{"compound": "TcTiPb2O6", "space_group": "Pnc2", "method": "DFT (r2SCAN)", "density [g cm⁻³]": 8.68, "E_compound − E_competing phases [meV/atom]": 5, "cohesive energy [eV/atom]": 5.38}
{"compound": "CoLiAs", "space_group": "P4/nmm", "method": "DFT (r2SCAN)", "density [g cm⁻³]": 5.57}
{"compound": "CoNaK2Cl6", "space_group": "C2/m", "method": "r²SCAN+rVV10", "density [g cm⁻³]": 2.53, "E_compound − E_competing phases [meV/atom]": 29, "cohesive energy [eV/atom]": 3.30}
{"compound": "Ni2Cs2I3Br3", "space_group": "P63/mmc", "method": "r²SCAN+rVV10", "density [g cm⁻³]": 5.05, "E_compound − E_competing phases [meV/atom]": 42, "cohesive energy [eV/atom]": 3.08}
{"compound": "Y2Li3As2P", "space_group": "R3m", "method": "r²SCAN+rVV10", "density [g cm⁻³]": 4.24, "E_compound − E_competing phases [meV/atom]": 16, "cohesive energy [eV/atom]": 4.23}
{"compound": "Ir3LuB", "space_group": "Pm-3m", "method": "DFT (PBE)", "density [g cm⁻³]": 17.15, "E_compound − E_competing phases [meV/atom]": -9, "cohesive energy [eV/atom]": 7.14, "density of states at the Fermi level [per eV per atom]": 0.49}
{"compound": "InSiTe3", "space_group": "R-3", "method": "DFT (PBE)", "density [g cm⁻³]": 5.05, "E_compound − E_competing phases [meV/atom]": -32, "cohesive energy [eV/atom]": 3.04}
{"compound": "magnesium indium telluride", "space_group": "I-4", "method": "DFT (r2SCAN)", "density [g cm⁻³]": 5.01, "E_compound − E_competing phases [meV/atom]": -11, "cohesive energy [eV/atom]": 2.87, "experimental value": "MgIn2Te4 (β-Cu2HgI4 type, I-42m): density = 5.39 g/cm³"}
{"compound": "Tl7Ho9", "space_group": "I-42m", "method": "DFT (PBE)", "density [g cm⁻³]": 10.74, "E_compound − E_competing phases [meV/atom]": 42, "density of states at the Fermi level [per eV per atom]": 0.91}
{"compound": "VBeMgN3", "space_group": "Cc", "method": "DFT (r2SCAN)", "density [g cm⁻³]": 3.39, "cohesive energy [eV/atom]": 5.15}
{"compound": "ZnMgLi5N3", "space_group": "R3m", "method": "DFT (r2SCAN)", "density [g cm⁻³]": 2.97, "E_compound − E_competing phases [meV/atom]": 14, "cohesive energy [eV/atom]": 3.06}
{"compound": "Pa2ZrO5S2", "space_group": "P3m1", "method": "r²SCAN+rVV10", "density [g cm⁻³]": 6.96, "E_compound − E_competing phases [meV/atom]": 50, "cohesive energy [eV/atom]": 7.24}
{"compound": "AgK2Br3F", "space_group": "Amm2", "method": "r²SCAN+rVV10", "density [g cm⁻³]": 3.80, "E_compound − E_competing phases [meV/atom]": 63, "cohesive energy [eV/atom]": 2.99}
{"compound": "ZnAgPS4", "space_group": "Pna21", "method": "DFT (r2SCAN)", "density [g cm⁻³]": 3.77, "E_compound − E_competing phases [meV/atom]": -11, "cohesive energy [eV/atom]": 3.26, "experimental value": "density = 3.829 g/cm³ (orthorhombic, calculated from X-ray cell)"}
{"compound": "FeNa2KF6", "space_group": "C2/m", "method": "r²SCAN+U", "density [g cm⁻³]": 2.58, "E_compound − E_competing phases [meV/atom]": 143}
{"compound": "BeNaAs", "space_group": "P4/nmm", "method": "DFT (r2SCAN)", "density [g cm⁻³]": 3.44, "E_compound − E_competing phases [meV/atom]": 25, "cohesive energy [eV/atom]": 3.09, "experimental value": "BeNaAs (Ni2In type, P63/mmc): density = 3.16 g/cm³ (directly measured density)"}